| Crystal | Symmetry | Functional | Result |
|---|---|---|---|
| Li$_{2}$C$_{2}$(111) surface | #64 | r2SCAN | ionization potential (IP) 5.61 eV |
| Cs$_{4}$ZnSe$_{3}$ | #198 | r²SCAN+rVV10 | rigidity modulus 5 GPa; Young's modulus of elasticity 13 GPa |